I41/amd TiO2 (anatase) as a freestanding (112) slab 6 cation layers thick, with 1 × (O added as a peroxide) on each face per 29 Å² cell by r2SCAN+rVV10 (remark: not checked against measurements) → interlayer separation Δz between cation planes 1 and 2 (plane 1 at the surface, two-face average) 2.272 Å, interlayer separation Δz between cation planes 2 and 3 (plane 1 at the surface, two-face average) 2.330 Å, interlayer separation Δz between cation planes 3 and 4 (plane 1 at the surface, two-face average) 2.312 Å
exchange reaction TaBr5(g) + AlH3(g) → TaHBr4(g) + AlH2Br(g) by transition-state theory with Eckart tunneling on ωB97M-V//ωB97X-D3(BJ) (remark: not checked against measurements; in ωB97M-V at 300 °C it's limited by collisions, so only an upper bound; overstated, as the saddle lies below the reactants) → base-10 logarithm of the limiting high-pressure rate constant k∞ in cm³ molecule⁻¹ s⁻¹ at 100 °C -9.4, base-10 logarithm of the limiting high-pressure rate constant k∞ in cm³ molecule⁻¹ s⁻¹ at 200 °C -9.3, base-10 logarithm of the limiting high-pressure rate constant k∞ in cm³ molecule⁻¹ s⁻¹ at 300 °C -9.3, base-10 logarithm of the limiting high-pressure rate constant k∞ in cm³ molecule⁻¹ s⁻¹ at 400 °C -9.3
4H-carborundum, Ge incorporated on the C sublattice (Ge_C), 4H polytype, hexagonal (h) C site, charge +2, 2 unpaired electrons, no free-carrier scattering, 1e20 defects/cm³, averaged over directions by HSE06 (partly with r2SCAN force constants) + T-matrix and Boltzmann transport (remark: the same calculation in r2SCAN missed its lab check on dopants that give free carriers; leaves out scattering by the defect's spin or reorientation; rough, as its electronic state depends on the k-points; the force constants are rough) → LTC at 300 K with the defect modelled solely by its mass difference ΔM 213 W m-1 K-1
anatase-type TiO2 doped with 1 Ti-site Y and 1 O-site F per 8 formula units, lowest arrangement found, stress-free, space group Cm, the ideal anatase cell's axes a ≤ b by DFT-LDA (remark: the same calculation in PBEsol on the r2SCAN+rVV10 structure missed its lab check; functionals give different space groups) → aa component of the electronic dielectric tensor 5.77, ε∞ along b 6.26, c-axis electronic dielectric constant 5.68